Simulation summary

- Pb₂Hg₃SSe₄ (space group R3m, #160): MACE-MPA-0 (machine-learned potential) Voigt–Reuss–Hill shear modulus 10.90 GPa, Young's modulus (Voigt–Reuss–Hill average) 29.66 GPa, second-order elastic constant C11 54.96 GPa, second-order elastic constant C12 26.45 GPa, second-order elastic constant C13 25.14 GPa, second-order elastic constant C33 54.27 GPa
- BaCF (space group C2/m, #12): r2SCAN atomic volume 21.4 Å³ per atom
- KSnS2 (space group R-3m): PET-OMAD-S (machine-learned potential) Voigt–Reuss–Hill shear modulus 16.13 GPa, Young's modulus (Voigt–Reuss–Hill average) 42.56 GPa, second-order elastic constant C11 56.98 GPa, second-order elastic constant C12 29.26 GPa, second-order elastic constant C13 28.86 GPa, second-order elastic constant C33 65.42 GPa
- BeMg₃Se₂Te₂ (space group Pmm2, #25): SevenNet-l3i5 (machine-learned potential) incompressibility 40 GPa
- Ba₃SrNb₂O₉ (space group P-3m1, #164), [11-20] axis strained uniaxially by -1.2%: r2SCAN unit-cell parameter a 5.952 Å, c-axis lattice parameter 7.700 Å, crystallographic density D_x 5.874 g/cm3, mean NN distance 2.169 Å, d_min(Nb–first shell) 1.891 Å, longest Nb–neighbour distance in the first coordination sphere 1.897 Å
- CaB₂GeO₆ (space group R-3, #148): r2SCAN conduction-band effective mass 1.31 m0
- MgY₂ (space group I4/mmm, #139), in the MgLa₂ lattice: r2SCAN mean NN distance 3.415 Å, average distance from the Y site to its 14 nearest neighbors 3.760 Å
- YFeB (space group P4/nmm, #129), pressure: 8 GPa: r²SCAN+SOC magnetization M 0.20 μB/atom
- Ba₂MgHgO₄ (space group P2/m, #10): M06 calculated bandgap 3.78 eV
- Hf₃NiCo₂ (space group P-3m1, #164): r2SCAN magnetization M 0.18 μB/atom
- SmIn2O4Cl (space group P4/mmm), on the lattice of SmBi2O4Cl: r2SCAN near-Fermi-level density of states (DOS, window half-width ≈ 0.2 eV) 0.559 states/eV per atom, electron spin polarization in an energy window around E_F 96.29 %, maximum local spin moment 4.972 μB
- Ni₁₂SnSi₃ (space group P4/mmm, #123): r2SCAN atomic volume 10.9 Å³ per atom